{"compound": "Nd2Sn2O7", "space_group": "Fd-3m", "method": "r²SCAN", "shear modulus [GPa]": 95, "Young's modulus [GPa]": 242}
{"compound": "Zn2OTe", "space_group": "#122", "method": "r²SCAN", "formation energy [eV/atom]": -0.91}
{"compound": "Sc4Zn3Ga", "space_group": "#166", "system": "(12-38) slab", "method": "r²SCAN", "work function [eV]": 3.60}
{"compound": "CsAg3Te3", "space_group": "#223", "system": "(1 1 0) slab", "method": "r²SCAN", "work function [eV]": 4.32}
{"compound": "Mg2Ge2SbP3", "space_group": "#5", "system": "(2 0 1) slab", "method": "r²SCAN", "surface energy [J/m2]": 0.68}
{"compound": "AgZnGaTe3", "space_group": "#8", "method": "r²SCAN", "electron-phonon coupling λ with 0.1 holes per atom in r2SCAN": 0.19, "logarithmic mean energy of the phonons that couple with 0.1 holes per atom in r2SCAN [meV]": 7.2, "superconducting temperature by anisotropic theory with 0.1 holes per atom in r2SCAN [K]": 0.0, "superconducting temperature with 0.1 holes per atom in r2SCAN [K]": 0.0}
{"compound": "HoFe3B2", "space_group": "#191", "method": "r2SCAN+rVV10", "remark": "4f moments left out", "largest atomic moment [μB]": 2.23, "magnetisation [T]": 0.00, "size of the spin polarisation at Fermi level [%]": 0.00, "lead of parallel spins over the best other order [meV per magnetic atom]": -15}
{"compound": "Ni4TiGeO8", "space_group": "#216", "method": "harmonic phonons (r2SCAN+U, with PBEsol+U's Born charges)", "lowest optical phonon at Γ (negative if imaginary) by r2SCAN+U [cm⁻¹]": 163, "mean phonon frequency by r2SCAN+U [cm⁻¹]": 377, "zero-point energy by r2SCAN+U [meV per atom]": 70.1, "top of the phonon spectrum by r2SCAN+U [cm⁻¹]": 787, "harmonic heat capacity per volume at 298 K by r2SCAN+U [MJ/(m³·K)]": 3.049}